Calculated properties

We ran CCSD(T)//ωB97X-D3(BJ) on the gas-phase dissociative electron attachment e⁻ + MgCl(NHMe) → MgCl + NHMe⁻ (remark: not checked against measurements) and found that its thermodynamic threshold (T = 0 K) is 2.77 eV. When ruthenium replacing silicon in cobalt silicide CoSi2 [Fm-3m] is calculated with RPBE on r2SCAN geometries (remark: not checked against measurements), the dissolution energy of Ru with elemental bulk Ru and Si as reference states is 0.69 eV. We ran LDA on polar orthorhombic (Pca21) ZrO2 with La on 6.25% of the cation sites and compensating vacancies on 1.56% of the O sites ((001) film at -1% biaxial strain, one quasi-random Zr30La2O63 cell, single domain, axis 1 the long one and 3 along the polarization as counted from fluorite) (remark: not checked against measurements) and found that its substrate-clamped piezoelectric constant d33,f in the out-of-plane direction is -4.54 pm/V. We ran GGA-PBEsol on (Li, Nb) co-doped layered hexagonal GaN with 12.5% Li and 12.5% Nb on the cation sites, layers held flat (stress-free, one quasi-random Ga36Li6Nb6N48 cell) (remark: not checked against measurements) and found that its cell length a is 3.354 Å and its lattice constant c is 4.655 Å. When Ca on Al's site in alpha-Al2O3 [R-3c] is calculated with r2SCAN with HSE06 band edges + a polaron self-interaction correction (remark: such peaks were too low in GaN; this method missed its lab check on levels), the peak emission energy Eem for electron capture at charge 0 (if radiative) is 4.69 eV. We ran r2SCAN + a Boltzmann size-effect model on Mg [I4/mmm] ((111) top surface, current along [10-1], single crystal with fully diffuse surfaces) (remark: in this method it relaxed into a higher symmetry; the lattice has imaginary phonons at 295 K in one or more functionals) and found that its resistivity at 295 K for a film thickness of 5 nm is 10.2 μΩ cm, its resistivity at 295 K for a film thickness of 10 nm is 7.01 μΩ cm and its resistivity at 295 K for a film thickness of 20 nm is 5.21 μΩ cm. We ran CCSD(T)//ωB97X-D3(BJ) on the gas-phase dissociative ionization e⁻ + HfH2Cl2 → HfHCl2⁺ + H + 2 e⁻ (remark: not checked against measurements) and found that its thermodynamic threshold (T = 0 K) is 10.89 eV. When platinum grain-boundary diffusion along the CSL Σ5 (210)[001] symmetric tilt boundary in face-centred cubic copper is calculated with r²SCAN (remark: this method missed its lab check), the segregation energy, E_seg, with respect to the most stable bulk site in Cu (negative for attraction) is -0.35 eV. When a Pca2_1 HfO2 (010) slab in vacuum (6 cation layers) (polar axis c, with 1 × (O replaced by 2 Cl) on each face per 26 Å² cell) is calculated with r2SCAN+rVV10 (remark: not checked against measurements; the k-mesh can miss a band edge), the E_vac − E_VBM averaged over both surfaces is 7.67 eV, the average electron affinity (EA) of the top and bottom surfaces is 4.11 eV and the computed band gap Eg (counting any surface states) is 3.57 eV. We ran r2SCAN+rVV10 on a rearranged form of amorphous InGaZnO4 with OH, after replacing 3.4 OH per nm² by Br (1.16 nm² cell) (remark: a rebuilt layer, which a real surface needn't reach; one patch of a glass that a learned potential made) and found that its E_VBM − E_vac for the upper half of the slab is -7.07 eV and its CBM of the slab's upper half vs. vacuum is -4.89 eV. When HF-covered GaN(10-10) (6.1 HF/nm², initially bare) (0.99 nm² cell) is calculated with r2SCAN+rVV10, the mean Bader charge per added fluorine atom bonded to 1 Ga is -0.75 e and the mean F-Ga bond length for added fluorine bonded to 1 Ga is 1.768 Å. We ran RPBE ΔSCF on r2SCAN+rVV10 geometries on a surface Al atom (bonded to 6 Ni and 4 Al, and to Br of the adsorbate; level with the adsorbate-free surface's top heavy atom) beside adsorbed atomic Br on clean NiAl(110) surface (coverage 1.08 per nm²) (remark: its lab check passed, but had no case like this) and found that its Al 2p3/2 core-level shift with respect to the substrate line is 0.36 eV. When the La-Ni-In compound La2Ni2In [P4/mbm] (r2SCAN structure) is calculated with r2SCAN + SOC + Boltzmann transport with a constant mean free path (remark: the same calculation in r2SCAN missed its lab check; the mean Hall coefficient's sign depends on the scattering that is assumed), the ordinary low-field Hall coefficient RH for B ∥ a at 295 K (negative for electrons) is 2.30 ×10⁻¹⁰ m³/C, the ordinary Hall coefficient R0 in the low-field limit (T = 295 K, H ∥ c, negative for electrons) is 1.22 ×10⁻¹⁰ m³/C and the directional mean of the ordinary Hall coefficient for ωcτ ≪ 1 at 295 K (RH < 0 for electrons) is 1.94 ×10⁻¹⁰ m³/C. When a Ga atom (bonded to 4 O at 1.83 to 1.93 Å) in Ga2O3 in the amorphous state (defect-free, quenched sample 1) is calculated with HSE06 on r2SCAN geometries (remark: such values missed their lab check; a learned potential made the glass), the ⁷¹Ga QCC (C_Q) is -12.8 MHz. When surface-bound PF3 on (001)-oriented, Mo/N-terminated beta-phase Mo2N is calculated with optB88-vdW//rev-vdW-DF2 (remark: the same calculation in rev-vdW-DF2 missed its lab check on binding energies; some starts fell apart, so it may be short-lived), the ΔG_ads (harmonic approximation, 200 °C, 10 Pa) is -0.24 eV, the ΔG_ads (harmonic approximation, 300 °C, 10 Pa) is 0.01 eV and the ΔG_ads (harmonic approximation, 400 °C, 10 Pa) is 0.25 eV. When polar orthorhombic (Pca21) ZrO2 with Y on 6.25% of the cation sites and compensating vacancies on 1.56% of the O sites (stress-free, one quasi-random Zr30Y2O63 cell, single domain, axis 1 the long one and 3 along the polarization as counted from fluorite) is calculated with HSE (remark: not checked against measurements), the 33 component of the piezoelectric strain tensor d is -1.4 pm/V, the 31 component of the piezoelectric strain tensor d is -3.3 pm/V, the 32 component of the piezoelectric strain tensor d is -2.7 pm/V, the 15 component of the piezoelectric strain tensor d is -3.5 pm/V, the 24 component of the piezoelectric strain tensor d is 7.5 pm/V and the d33,f piezo coefficient of a clamped thin film (c-axis direction) is -3.09 pm/V. We ran r²SCAN on a Si dangling bond (backed by three O) with added H near the interface of nitrided SiO2 on Si0.75Ge0.25(110) strained to Si (6.1 Å into the amorphous SiO2 from interface 1) (remark: one site in one model; a lower structure may be missing; the same calculation in HSE06 missed its lab check) and found that its energy released on binding a free H atom, with the defect in charge state 0 both before and after is 4.22 eV, its H binding energy Eb (free-atom reference, EF at the Si0.75Ge0.25 VBM, positive = bound) is 4.22 eV, its E_bind(H) (isolated-atom reference, exothermic positive, EF at midgap of Si0.75Ge0.25) is 4.22 eV and its binding energy relative to an isolated H atom with the Fermi level at the conduction band minimum of Si0.75Ge0.25 (positive = bound) is 4.22 eV. We ran r2SCAN+rVV10 on Zr substituting for Hf at the 180° domain wall on (010) in ferroelectric orthorhombic (Pca2_1) HfO2 (with the tetragonal pattern kept and the polar layers in register, at +1% biaxial strain across the polar axis, charge 0, defect at (0, 0, 0) of the non-polar parent's cell, one defect per 53 Å² of wall) (remark: not checked against measurements) and found that its E_bind (defect–wall, positive when attractive) is 0.026 eV and its defect energy offset between the two domains, magnitude is 0.000 eV. When an O atom (bonded to H and C, and to Ru of the surface; donating an H bond to O) of intact adsorbed BuOH on Ru(0001) slab with an ordered (2×2) overlayer of O adatoms in threefold hcp positions (¼ monolayer) (coverage 0.99 per nm²) is calculated with r2SCAN+rVV10, the length of the O–H bond is 0.97 Å, the length of the O–C bond is 1.46 Å, the O–Ru bond length to the surface is 2.24 Å, the donated H-bond length (H···O) is 2.07 Å and the vertical distance above the highest heavy atom of the adsorbate-free surface is 1.0 Å. When a Ga atom (bonded to 4 O; 2.70 Å from the defect) at interstitial H (charge +1; as a hydroxyl; nearest metals Ga at 2.5 Å, Ga at 2.5 Å, Ga at 2.7 Å, Ga at 2.8 Å and Ga at 3.1 Å) in amorphous InGaO_x (In/Ga = 1/5) is calculated with LAK on r2SCAN geometries (remark: such values missed their lab check; a learned potential made the glass), the ⁷¹Ga QCC (C_Q) is -16.8 MHz. When AlN in the flat-layer P6_3/mmc-type hexagonal structure (planarity imposed), 8.33% of cation sites occupied by La (clamped to the wurtzite phase's (0001) plane at +2% biaxial strain, one quasi-random Al44La4N48 cell) is calculated with r²SCAN (remark: not checked against measurements), the cell length a is 3.248 Å and the lattice constant c is 4.583 Å. We ran r²SCAN on an oxygen vacancy defect adjacent to a titanium vacancy defect in tetragonal SrTiO3 [I4/mcm] (charge -2, on the O site with 2 Ti at 1.96 Å and 4 Sr at 2.67 to 2.85 Å) (remark: such values missed their lab check, which had only other elements) and found that its Ti 2p EB(defective) − EB(pristine) in the initial-state picture for an atom 3.9 Å from the defect centre is -0.62 eV, its average change in titanium 2p binding energy from its perfect-crystal value for 3 atoms 4.0 Å from the defect center (initial-state approximation) is -0.64 eV and its Ti 2p EB(defective) − EB(pristine) in the initial-state picture for an atom 4.9 Å from the defect centre is -0.57 eV. When an isolated neutral N–Cs atom pair (lowest electronic state found, relative to the separate atoms) is calculated with scalar-relativistic PBE0 (remark: not checked against measurements), the interatomic potential energy U(r) at r = 0.5 Å is 786.7 eV, the interatomic potential energy U(r) at r = 0.6 Å is 451.2 eV, the interatomic potential energy U(r) at r = 0.7 Å is 275.5 eV, the interatomic potential energy U(r) at r = 0.8 Å is 174.8 eV, the interatomic potential energy U(r) at r = 0.9 Å is 111.0 eV and the interatomic potential energy U(r) at r = 1 Å is 68.89 eV. When an O atom (bonded to 2 In and 2 Ga; 3.17 Å from the defect) at an O vacancy (charge 0; the missing O was bonded to 3 In and 1 Ga; nearest metals Ga at 1.8 Å, In at 1.8 Å, In at 2.2 Å, In at 2.5 Å and Ga at 3.3 Å) in amorphous InGaO_x (In/Ga = 1/1) is calculated with r²SCAN (remark: such values missed their lab check; a learned potential made the glass), the NQCC C_Q for ¹⁷O is -1.94 MHz and the electric field gradient asymmetry parameter is 0.81.